Crystal	System	Theory	Remark	Result
clean copper (111) surface	reaction Hf(NEtMe)4 → C12H31HfN4* + H* (by C-H scission; Hf(NEtMe)4 = tetrakis(ethylmethylamido)hafnium) at a full inhibitor layer of acetic acid (bound by AcOH → C2H3O2* + ½ H2; 6.7 per nm²), less one molecule per cell,, 1.48 nm² cell	r2SCAN+rVV10	not checked against measurements; a product has no bond to the surface, and might desorb; the inhibitors move aside, over an unknown barrier	ΔE, separated reactants → adsorbed products -0.01 eV
the reaction Ti(CH3CH(CH2)CH3)I3* + H* → TiI3* + CH3CH(CH3)CH3* on Al-terminated Al3Ti(110)	-	r2SCAN+rVV10//rev-vdW-DF2	this method puts whole depositions too far uphill; may include the slab's own magnetism	ΔE of reaction with adsorbates at infinite separation -0.59 eV
silicon (100)-(2×1) with a single fluorine on each dimer atom	etch step (*Si)SiF3 + F(g) → *Si• + SiF4(g) (F• breaking the last Si-Si back bond; once the site has reacted with 2 F2; Ge in place of one of the site's Si neighbours), 1.18 nm² cell	rev-vdW-DF2//r2SCAN+rVV10	not checked against measurements; its electronic state is in doubt	reaction energy from the separated reactants to the adsorbed products, before desorption -4.80 eV; desorption energy (E_des) of the gas-phase product 0.37 eV
N2H4* dissociation to NH2NH* and H* on the PhEt-covered Mo(110) surface (1.1 PhEt/nm²)	1.75 nm² cell, PhEt: ethylbenzene	RPBE//rev-vdW-DF2	not checked against measurements	ΔE of reaction with adsorbates at infinite separation -1.17 eV
H2O* + I* → HI* + OH* over the Ni-terminated δ-Ni2Si (100) surface (cell axes b < a < c)	-	optB88-vdW//rev-vdW-DF2	not checked against measurements	ΔE of reaction with adsorbates at infinite separation 1.18 eV
otherwise H-saturated Si(001)(2×1) containing SB steps without rebonding	reaction Br* + H* → HBr(g) (recombinative desorption) at two neighbouring atoms of a step's edge (Ge-Br and Ge-H), 4.73 nm² cell	RPBE//r2SCAN+rVV10	not checked against measurements; a state with two lone dangling bonds may have a lower, spin-polarized form; its electronic state is in doubt	energy of reaction to the separated products 1.88 eV; E_des of the gaseous product 0.00 eV
α-Al2O3 (0001), clean surface	etch step HF(g) → F (on 1 Al) + H (on 1 O) (HF splitting its H-F bond, starting over Al and O), 1.37 nm² cell	ωB97M-V//r2SCAN+rVV10	not checked against measurements	E(product) − E(separated reactants) -2.37 eV
CH3CH(CH2)CH3 loss from surface-bound Al(CH3CH(CH2)CH3), with both fragments remaining adsorbed, on Al/Ir-terminated IrAl(110)	-	r2SCAN+rVV10//rev-vdW-DF2	this method puts whole depositions too far uphill	ΔE of reaction with adsorbates at infinite separation 0.76 eV
the reaction CH3CH* → CH3* + CH* on Ir(211)	-	optB88-vdW//rev-vdW-DF2	not checked against measurements	ΔE of reaction with adsorbates at infinite separation -0.22 eV
reaction MoH2Cp2* → MoHCp2* + H* on Si-terminated hexagonal MoSi2(10-11)	-	optB88-vdW//rev-vdW-DF2	this method puts whole depositions too far uphill; the surface itself rearranges	ΔE of reaction with adsorbates at infinite separation -0.89 eV
amorphous SiO2 with 4.1 OH per nm²	reaction Hhfac → hfac* + H* (by O-H scission, opening one of the surface's Si-O bonds; Hhfac = hexafluoroacetylacetone (enol)), 1.45 nm² cell	HSE06-D3(BJ)//r2SCAN+rVV10	not checked against measurements; one patch of a glass that a learned potential made; the slab has a lower form	ΔE, separated reactants → adsorbed products -0.24 eV
step in which adsorbed Ti(CH3)Cl3 and adsorbed SiCl3 react to give adsorbed Ti(CH3)Cl2 and adsorbed SiCl4 on Si-terminated C54-TiSi2(111)	-	RPBE//rev-vdW-DF2	this method puts whole depositions too far uphill; a pose that displaces a surface atom is lower	ΔE of reaction with adsorbates at infinite separation 0.74 eV
Co(CH3CH(CH3)NC(CH2)NCH(CH3)CH3)* → Co* + CH3CH(CH3)NC(CH2)NCH(CH3)CH3* on the Si-terminated CoSi2(111) surface	-	optB88-vdW//rev-vdW-DF2	this method puts whole depositions too far uphill	ΔE of reaction with adsorbates at infinite separation -0.28 eV
ring opening of adsorbed cyclo[C(CHC)CHCHCHCH] to CHCHCHC(CH)CHC* on Ru(0001)	-	RPBE//rev-vdW-DF2	not checked against measurements	ΔE of reaction with adsorbates at infinite separation 0.43 eV
the reaction C2H4* → 2 CH2* on Rh(211)	-	optB88-vdW//rev-vdW-DF2	not checked against measurements	ΔE of reaction with adsorbates at infinite separation 0.29 eV
the reaction Ru(Cp)* + H* → Ru* + CpH* on Ru/Si-terminated CsCl-type RuSi(110)	-	r2SCAN+rVV10//rev-vdW-DF2	this method puts whole depositions too far uphill	ΔE of reaction with adsorbates at infinite separation 1.29 eV
reaction H2* → 2 H* on Al-terminated θ-CuAl2(001)	-	rev-vdW-DF2	not checked against measurements	ΔE of reaction with adsorbates at infinite separation -0.13 eV
reaction step Ta(NH2)Cl(ad) → Ta(HCl)(NH)(ad) over ε-TaN(10-11) with nitrogen termination	-	rev-vdW-DF2	this method puts whole depositions too far uphill	ΔE of reaction with adsorbates at infinite separation 2.42 eV
H-covered 4H-SiC(000-1) with bilayer steps, apart from the reacting sites	reaction SiHCl(g) → SiHCl* (addition to dangling bonds; the Si atom bridges the two sites) at an atom of a step's edge and the lower terrace's nearest (bare Si and bare C), 2.62 nm² cell	rev-vdW-DF2//r2SCAN+rVV10	not checked against measurements	energy of the product relative to the separated reactants -4.70 eV
reaction AlH(N(CH3)2)* → AlH* + N(CH3)2* on Al-terminated γ-TiAl(110)	-	r2SCAN+rVV10//rev-vdW-DF2	this method puts whole depositions too far uphill; the slab's lower magnetic state isn't used	ΔE of reaction with adsorbates at infinite separation 0.26 eV
amorphous Si3N4 with 4.3×10¹⁴ cm⁻² NH2 and 4.3×10¹⁴ cm⁻² NH	reaction W(CO)6 → W(CO)5* + CO, 1.16 nm² cell	optB88-vdW//r2SCAN+rVV10	not checked against measurements; its edge-sharing tetrahedra may be unusually reactive; one patch of a glass that a learned potential made; the slab has a lower form	ΔE, separated reactants → adsorbed products -0.45 eV; ΔEr for non-interacting reactants going to non-interacting products -0.07 eV; product desorption energy 0.38 eV
N2H4(a) + F(a) → NH2NH(a) + HF(a) step on a β-Mo2N(001) slab with both Mo and N in the terminating layer	-	rev-vdW-DF2	not checked against measurements	ΔE of reaction with adsorbates at infinite separation 0.77 eV
*SiH2CH3 → *SiHCH3 + *H on Mo5Si3(110) (Si-terminated)	-	optB88-vdW//rev-vdW-DF2	not checked against measurements	ΔE of reaction with adsorbates at infinite separation 0.02 eV
the reaction Al(CH3CH(CH2)CH3)(acac)* → Al(acac)* + CH3CH(CH2)CH3* on Al/Rh-terminated RhAl(110)	acac: acetylacetonate	r2SCAN+rVV10//rev-vdW-DF2	this method puts whole depositions too far uphill	ΔE of reaction with adsorbates at infinite separation 0.33 eV